Calculated properties

formula, theory, Hirshfeld charge on the Si in the product [e], Hirshfeld charge on the Ge in the product [e]
homogeneous gas reaction SiHCl3 + GeH2 → GeH3SiCl3 (bond insertion), ωB97X-D3(BJ), 0.26, 0.19